First-principles data

At the GW (G0W0@r2SCAN) level, ClF5 in Cmc21 shows a calculated minimum direct band gap of 7.880 eV.

At the B3PW91 level, BaPbTe2 in R-3m, #166 shows a calculated band gap Eg of 2.62 eV.

At the HSE level, HfZrGe2O8 in Cm, #8 (under 15 GPa pressure) shows a calculated band gap Eg of 6.01 eV.

At the GGA-PBEsol level, Y4AlGaN6 in C2/m shows a polycrystalline transverse sound velocity of 3.404 km/s and a Debye temperature derived from elastic moduli of 486.9 K.

According to PET-OMAD-S+D3(BJ) (machine-learned potential), InAl3Ga2N6 in Cm, #8 has a mean atomic volume of 11.3 Å^3/atom.

According to optB88-vdW, Co2Ni4In2BC in I4/mmm, #139 has a magnetization M of 0.11 Bohr magnetons per atom.

According to r2SCAN+D3(BJ), OF2 in I4_1/amd, #141 (under 2 GPa pressure) (remark: without LO-TO splitting) has a maximum zone-center phonon frequency (no LO-TO splitting) of 1019 1/cm.

According to r²SCAN, CsCaCO3F in P-6m2 (on the lattice of CsPbCO3F) (remark: without LO-TO splitting) has a maximum zone-center phonon frequency (no LO-TO splitting) of 1436 1/cm.

According to r²SCAN, roquesite (CuInS2) ((001)-plane biaxial strain: -3%) has a (001) out-of-plane strain of 3.898 %.

According to DFT-LDA, L12 TiIr3 in Pm-3m has a ΔEf of -0.74 eV/atom.

At the HSE level, RuAsSe in P2_1/c, #14 (remark: without LO-TO splitting) shows a maximum zone-center phonon frequency (no LO-TO splitting) of 327 1/cm.

At the MACE-MPA-0 (machine-learned potential) level, GdTi2Mn3 in P4/mmm, #123 (remark: not the ground state) shows a ΔEf of -0.03 eV/atom.

According to r2SCAN+rVV10, L10 PdCu (remark: doubtful) has a density of states within about 0.4 eV of the Fermi energy of 1.036 states/eV per atom.

According to r²SCAN, ZnSnBi2 in I-42d, #122 has an a-axis length of 6.504 Å, a c of 13.12 Å, a calculated density of 7.203 g/cm3 and a mean distance to the closest neighbouring atom of 2.777 Å.

At the PET-OMat-S (machine-learned potential) level, Cu2Si in Fm-3m shows a Hill shear modulus of 40.16 GPa, a VRH Young's modulus of 107.9 GPa, a single-crystal elastic constant C11 of 158.2 GPa, a single-crystal elastic constant C12 of 93.22 GPa, a single-crystal elastic constant C44 of 46.25 GPa and a Hill-averaged Poisson ratio of 0.344.

According to optPBE-vdW, ScZr2Al in P4/mmm, #123 (remark: without LO-TO splitting) has a maximum zone-center phonon frequency (no LO-TO splitting) of 235 1/cm.

According to DFT-LDA, rock-salt GaTe in Fm-3m, #225 (uniaxial strain ε = -2% along [111]) has a calculated band gap Eg of 0.00 eV. Experiment gives unstrained GaTe (monoclinic, C2/m) a band gap of 1.7 eV.

At the HSE level, Ba2MgInZn2Ga4 in C222, #21 ((001)-plane biaxial strain: -1.5%) shows a calculated band gap Eg of 0.00 eV.

According to GGA-PBEsol, defect zinc-blende Si3P4 has a ΔEf of -0.13 eV/atom.

At the HISS level, ZnPbSb2 in I-42d shows a calculated band gap Eg of 0.00 eV.

At the r²SCAN level, Cu2NiPbO4 in P2/m (remark: not the ground state) shows a lowest optical phonon frequency at Γ (imaginary shown as negative) of 52.66 1/cm.

At the PET-OMat-S+D3(BJ) (machine-learned potential) level, BaIn2P2 in R-3m, #166 (remark: without LO-TO splitting) shows a maximum zone-center phonon frequency (no LO-TO splitting) of 264 1/cm.

At the HISS level, Li6ZrSn in Amm2, #38 (using the Mg6ZrSn cell parameters) shows a calculated band gap Eg of 0.00 eV.

According to DFT-LDA, Pb4SnSe2Te3 in R3m (remark: doubtful: the gap is so narrow that the bands may be inverted) has a hole eff. mass (directional harmonic avg.) of 0.104 mₑ.